{"compound": "isolated Pb atom on substrate-free 1T-ZrS2 single layer with a cross-layer S vacancy pair on nearest-neighbour top and bottom sites", "method": "HSE06+rVV10 on r²SCAN+rVV10 geometries", "remark": "the same calculation in r2SCAN+rVV10 missed its lab check; the empty opening is metastable", "E_bind at the most favourable binding site, free-atom reference, positive when bound [eV]": 2.86, "energy at the global minimum site vs. adatom on the pristine sheet [eV]": -0.61}
{"compound": "SiMe3(NMe2) adsorbed on hydroxylated rutile SnO2(110), with 4.7 terminal OH and 4.7 bridging OH per nm²", "system": "coverage 0.78 per nm², intact", "method": "HSE06-D3//r²SCAN+rVV10", "remark": "not checked against measurements; depends on the slab's thickness", "adsorption energy, defined as E(adsorbate/surface) − E(surface) − E(free adsorbate) [eV]": -0.82}
{"compound": "O at an interstitial site in amorphous Ga-Zn oxide (Ga:Zn = 2:1 at. ratio)", "system": "at a site where it rests at charge 0 as a peroxide ion, with O bonded to Zn at 1.94 Å, Ga at 2.20 Å, and O bonded to Ga at 1.90 Å, Zn at 2.00 Å", "method": "HSE06", "remark": "a learned potential made the glass; not checked against measurements, and a related check on crystals missed; a single hole may be bound too weakly; one site in one model", "effective correlation energy U_eff [eV]": -0.89}
{"compound": "(Li, Sc)-codoped w-ZnO with Li on 4.17% and Sc on 4.17% of cation sites", "system": "stress-free, one quasi-random Zn44Li2Sc2O48 cell", "method": "HSE06", "remark": "not checked against measurements", "static dielectric tensor component ε11 = ε22 at constant strain (3 ∥ c)": 8.16, "clamped static relative permittivity along the c axis": 9.31}
{"compound": "(111)-oriented silicon in which every top surface atom carries one H atom", "system": "etch step (*Si)SiH2Cl + HF(g) + H2O(g) → *SiH + H2O(g) + SiH2ClF(g) (HF breaking the last Si-Si back bond, with H2O as the proton's relay), 1.15 nm² cell", "method": "r²SCAN+rVV10", "remark": "its k-points omit Γ, so the gap may be too wide", "HOMO level of the slab before the etch step (E_vac = 0) [eV]": -5.23, "lowest unoccupied level of the slab relative to the vacuum level before reaction [eV]": -3.80, "E_HOMO − E_vac of the slab (after the step, any gaseous product desorbed) [eV]": -5.05, "slab LUMO energy vs. vacuum after reaction, with any gas-phase product removed [eV]": -3.62}
{"compound": "the reaction Ru(Me-amd)* + H* → Ru* + HMe-amd* on Al-terminated RuAl(100)", "system": "HMe-amd: N,N'-dimethylacetamidine, Me-amd: N,N'-dimethylacetamidinate", "method": "harmonic transition-state theory on rev-vdW-DF2", "remark": "this method missed its lab check on barriers; the saddle is only one stage's, and another may be higher; a lower path, on which other bonds change too, may exist; DFT didn't follow the whole path", "log10 of the forward rate constant in site⁻¹ s⁻¹ at 200 °C and unit coverages": -0.7, "log10 of the forward rate constant in site⁻¹ s⁻¹ at 300 °C and unit coverages": 1.6, "log10 of the forward rate constant in site⁻¹ s⁻¹ at 400 °C and unit coverages": 3.2, "lg(k_rev/s⁻¹) at 300 °C, site-normalised, unit coverages": 2.9}
{"compound": "CH2C(CH)O_ads on ruthenium (10-15)", "method": "optB88-vdW//rev-vdW-DF2", "remark": "the same calculation in rev-vdW-DF2 missed its lab check", "formation energy relative to CH4(g), H2O(g) and H2(g) [eV]": 2.16}
{"compound": "amorphous InGaZnO4 of low density (5.53 g/cm³)", "system": "In atom (bonded to 5 O; 3.39 Å from the defect) at interstitial H (charge -1; as H on metal; nearest metals Zn at 1.7 Å, In at 1.9 Å, Zn at 2.9 Å, In at 2.9 Å and In at 3.4 Å)", "method": "r2SCAN", "remark": "such values missed their lab check, which had only other elements; a learned potential made the glass; usually not the lowest form at this charge", "nuclear quadrupole interaction constant C_Q(¹¹⁵In) [MHz]": 192, "η (EFG)": 0.38}